Simulation summary

radium carbonate [P21/m], (110) slab by r²SCAN+rVV10 => surface energy γ 0.4 J/m^2
GdSb8(BF4)7F36 [Pm], (10-1) surface by r²SCAN+rVV10 (remark: perhaps lowered by a distortion) => surface energy γ 0.1 J/m^2